Computed values

We ran GGA-PBEsol on Pd2PtNi3Ge2Si (Pm) and found that its density is 10.59 g/cm³, its mean distance to the nearest neighbour is 2.358 Å, its lattice constant a is 6.232 Å, its lattice constant b is 3.475 Å, its lattice constant c is 6.283 Å and its β of the conventional cell is 119.2 °.